{"formula": "Ga2Na", "sg": "Imma, #74", "xc": "linear response in PBEsol", "electron-phonon coupling strength": 0.82}
{"formula": "AuBe", "sg": "Pm-3m, #221", "xc": "r²SCAN", "net spin moment [μB per atom]": 0.00}
{"formula": "ClLuSe", "sg": "P2_1/m, #11", "xc": "GGA-PBE", "electronic dielectric constant": 3.74, "lowest Γ-point optical vibrational wavenumber [cm^-1]": 42, "highest zone-centre vibrational frequency including the LO shift [cm^-1]": 225}
{"formula": "F6GaRb2Sc", "sg": "Fm-3m, #225", "xc": "r2SCAN+rVV10", "net spin moment [μB per atom]": 0.00}
{"formula": "BiSe2Ta", "sg": "P-6m2, #187", "case": "wavelength: 633, thickness: 10", "xc": "r2SCAN+rVV10, from the optical spectrum", "conduction-electron plasma energy [eV]": 5.03}
{"formula": "Rb3In8", "sg": "I4/mmm", "xc": "r2SCAN+rVV10", "net spin moment [μB per atom]": 0.00}
{"formula": "BiLiSn2Te4", "sg": "C2/m, #12", "xc": "r²SCAN", "electronic dielectric constant": 33.00}
{"formula": "half-Heusler RhSbTi", "xc": "HSE", "computed lowest direct bandgap [eV]": 2.40, "computed Eg (with SOC) [eV]": 1.44}
{"formula": "fergusonite LuNbO4", "sg": "C2/c", "case": "gap: G0W0", "xc": "the Bethe-Salpeter equation (on r2SCAN's bands, from G0W0's gap)", "computed excitation energy of the lowest bright exciton (using the G0W0 quasiparticle gap) [eV]": 5.21}
{"formula": "scandium oxyiodide (ScOI)", "sg": "P4/nmm, #129", "xc": "optB86b-vdW", "atomic volume [Å^3/atom]": 20.8}
{"formula": "calcium zirconium borate (CaZr(BO3)2)", "sg": "R-3, #148", "xc": "r²SCAN", "static relative permittivity": 11.5}
{"formula": "B22Cu14O33Zn", "sg": "Cm, #8", "xc": "r²SCAN", "atomic volume [Å^3/atom]": 10.7}
{"formula": "H3ILiN", "sg": "Cmc2_1, #36", "xc": "rev-vdW-DF2", "net spin moment [μB per atom]": 0.00}
{"formula": "CSeZr2 MAX phase", "xc": "anisotropic Eliashberg theory in PBEsol", "superconducting critical temperature Tc (anisotropic Migdal–Eliashberg) [K]": 0.0}
{"formula": "Ca2SbSn5", "sg": "P4/mmm, #123", "xc": "r2SCAN, for the best-conducting or the mean polarisation", "energy ħω_pl of the lowest plasma resonance (highest-conductivity or mean polarisation) [eV]": 13.61}
{"formula": "BaPtH4", "sg": "C2/c", "xc": "HSE", "computed band gap Eg [eV]": 3.69}